ferroelectric orthorhombic HfO₂, Ta_Hf, charge -2, spin 1/2, about C1 symmetry, nucleus: Hf with 7 O at 2.07 to 2.21 Å, 3.51 Å from the atom with the most spin; DD-PBE0 on HSE06 geometries (remark: hardly checked against measurements for such a metal; this charge is never the stable one; the electron may be partly the host's own; the isotropic part lacks core polarization); isotropic component of the ¹⁷⁷Hf hyperfine tensor 6.66 MHz; axial part (A∥ − A_iso)/2 of the ¹⁷⁷Hf hyperfine tensor -0.28 MHz